## TiN(001)/a-HfO2/TiN(001) MIM structure with 5.2 added oxygen atoms per nm², C on O's site (in the electrode's outer plane; nearest its centre are C at 0.0 Å, N at 1.4 Å and Ti at 2.1 Å) in a stack
PBEsol on r2SCAN geometries results
remark: atoms' shifts narrowly missed their lab check; one small model of the interface; the stack has a lower, rebuilt form; includes a wider rearrangement of the stack; atoms move off their sites
N 1s ΔBE due to the defect (initial state, single atom, r = 1.4 Å from the defect centre): 0.41 eV
initial-state Ti 2p BE shift due to the defect for the atom with the lower of 2 distinct values 2.1 Å from its center: -0.19 eV
defect-induced Ti 2p core-level binding energy shift (initial-state approximation, single atom at 2.1 Å from the defect centre, higher-valued of 2 groups there): -0.03 eV
defect-induced initial-state Ti 2p binding-energy shift for one atom 2.2 Å from the defect center (3rd highest value among 3 site types at that distance): -0.23 eV
defect-induced Ti 2p BE shift without final-state effects (one atom 2.2 Å from the defect center, 2nd highest signed value of the 3 site types there): -0.14 eV
initial-state ΔBE(Ti 2p) due to the defect (single atom, highest ΔBE of 3 site types 2.2 Å from defect center): -0.05 eV

## Si3N4 on (001)-oriented Si, N vacancy (charge -1; 3.3 Å into the amorphous Si3N4 from the interface; nearest its centre are Si at 1.4 Å, Si at 1.6 Å and N at 2.3 Å) in a stack
PBEsol on HSE06 geometries results
remark: atoms' shifts narrowly missed their lab check; one small model of the interface
N 1s ΔBE due to the defect (initial state, single atom, r = 2.6 Å from the defect centre): 0.00 eV
N 1s ΔBE due to the defect (initial state, single atom, r = 2.8 Å from the defect centre): -0.24 eV
N 1s ΔBE due to the defect (initial state, single atom, r = 2.9 Å from the defect centre): -0.26 eV
initial-state N 1s BE shift due to the defect for the atom with the lower of 2 distinct values 3.0 Å from its center: -0.47 eV
defect-induced N 1s core-level binding energy shift (initial-state approximation, single atom at 3.0 Å from the defect centre, higher-valued of 2 groups there): -0.38 eV
Si 2p ΔBE due to the defect (initial state, single atom, r = 3.3 Å from the defect centre): -0.27 eV

## TiN(111)/orthorhombic Hf0.5Zr0.5O2/TiN(111) stack, Al on Ti's site (in the electrode's outer plane that the polarization points towards; nearest its centre are Al at 0.0 Å, N at 2.0 Å and N at 2.3 Å) in a stack
PBEsol on r2SCAN geometries results
remark: atoms' shifts narrowly missed their lab check; one small model of the interface; includes a wider rearrangement of the stack; atoms move off their sites; the stack's own moments are left out
N 1s ΔBE due to the defect (initial state, single atom, r = 2.0 Å from the defect centre): 0.02 eV
N 1s ΔBE due to the defect (initial state, single atom, r = 2.3 Å from the defect centre): -0.06 eV
initial-state Ti 2p BE shift due to the defect for the atom with the lower of 2 distinct values 2.9 Å from its center: -0.38 eV
defect-induced Ti 2p core-level binding energy shift (initial-state approximation, single atom at 2.9 Å from the defect centre, higher-valued of 2 groups there): 0.14 eV
O 1s ΔBE due to the defect (initial state, single atom, r = 2.9 Å from the defect centre): -0.44 eV
average initial-state Ti 2p BE shift due to the defect for the 2 atoms in the lower-valued of 2 groups 3.0 Å from its center: -0.20 eV

## Al2O3/Al0.25Ga0.75N(0001), N vacancy (charge +1; 1.5 Å into the Al0.25Ga0.75N from the interface at the Ga face (0001) of Al0.25Ga0.75N; nearest its centre are O at 0.1 Å, Al at 1.9 Å and Ga at 2.0 Å) in a stack
PBEsol on HSE06 geometries results
remark: atoms' shifts narrowly missed their lab check; one small model of the interface; the glass has partly ordered; includes a wider rearrangement of the stack; atoms move off their sites
average initial-state N 1s BE shift due to the defect for the 2 atoms in the lower-valued of 2 groups 3.1 Å from its center: 0.17 eV
average initial-state N 1s BE shift due to the defect for the 3 atoms in the higher-valued of 2 groups 3.1 Å from its center: 0.24 eV
defect-induced initial-state N 1s binding-energy shift for one atom 3.2 Å from the defect center (3rd highest value among 3 site types at that distance): -0.05 eV
defect-induced N 1s BE shift without final-state effects (one atom 3.2 Å from the defect center, 2nd highest signed value of the 3 site types there): 0.19 eV
initial-state ΔBE(N 1s) due to the defect (single atom, highest ΔBE of 3 site types 3.2 Å from defect center): 0.26 eV
O 1s ΔBE due to the defect (initial state, single atom, r = 3.3 Å from the defect centre): 0.09 eV

## SiO2 over Si3N4, N vacancy (charge +1; 4.6 Å into the amorphous Si3N4 from the interface; nearest its centre are Si at 1.3 Å, Si at 1.6 Å and N at 2.4 Å) in a stack
PBEsol on HSE06 geometries results
remark: atoms' shifts narrowly missed their lab check; one small model of the interface
initial-state ΔBE(N 1s) due to the defect (single atom, highest ΔBE of 3 site types 2.6 Å from defect center): 0.50 eV
Si 2p ΔBE due to the defect (initial state, single atom, r = 2.7 Å from the defect centre): 0.84 eV
initial-state N 1s BE shift due to the defect for the atom with the lower of 2 distinct values 2.8 Å from its center: 0.05 eV
defect-induced N 1s core-level binding energy shift (initial-state approximation, single atom at 2.8 Å from the defect centre, higher-valued of 2 groups there): 0.21 eV
N 1s ΔBE due to the defect (initial state, single atom, r = 2.9 Å from the defect centre): 0.31 eV
N 1s ΔBE due to the defect (initial state, single atom, r = 3.0 Å from the defect centre): 0.17 eV

## (001) silicon with a nitrided SiO2 dielectric, regular Si-Si bond with added F (charge -1; 1.2 Å into the Si from the interface; nearest its centre are F at 0.5 Å, Si at 2.1 Å and O at 2.5 Å) in a stack
PBEsol on HSE06 geometries results
remark: atoms' shifts narrowly missed their lab check; one small model of the interface; atoms move off their sites
N 1s ΔBE due to the defect (initial state, single atom, r = 3.1 Å from the defect centre): -0.40 eV
initial-state Si 2p BE shift due to the defect for the atom with the lower of 2 distinct values 3.2 Å from its center: -0.40 eV
defect-induced Si 2p core-level binding energy shift (initial-state approximation, single atom at 3.2 Å from the defect centre, higher-valued of 2 groups there): -0.23 eV
defect-induced initial-state Si 2p binding-energy shift averaged over 2 atoms 3.3 Å from the defect center: -0.36 eV
defect-induced initial-state Si 2p binding-energy shift averaged over 2 atoms 3.4 Å from the defect center: -0.20 eV
Si 2p ΔBE due to the defect (initial state, single atom, r = 4.4 Å from the defect centre): -0.35 eV

## Si3N4 on polar-face Al0.25Ga0.75N, N vacancy (charge -1; 2.3 Å into the amorphous Si3N4 from the interface at the N face (000-1) of Al0.25Ga0.75N; nearest its centre are H at 1.2 Å, N at 1.8 Å and Si at 2.0 Å) in a stack
PBEsol on HSE06 geometries results
remark: atoms' shifts narrowly missed their lab check; one small model of the interface; includes a wider rearrangement of the stack; a bond of the stack has broken
N 1s ΔBE due to the defect (initial state, single atom, r = 1.8 Å from the defect centre): -1.25 eV
Si 2p ΔBE due to the defect (initial state, single atom, r = 2.0 Å from the defect centre): -1.74 eV
Si 2p ΔBE due to the defect (initial state, single atom, r = 2.1 Å from the defect centre): -0.76 eV
Si 2p ΔBE due to the defect (initial state, single atom, r = 2.2 Å from the defect centre): -0.08 eV
Si 2p ΔBE due to the defect (initial state, single atom, r = 2.4 Å from the defect centre): -1.17 eV
initial-state N 1s BE shift due to the defect for the atom with the lower of 2 distinct values 2.6 Å from its center: -0.29 eV